DFT results

With DFT (PBEsol), we obtain for NiCo4Ge2 (space group R-3m) (-1.5% biaxial strain in the (0001) plane) a computed band gap of 0.00 eV.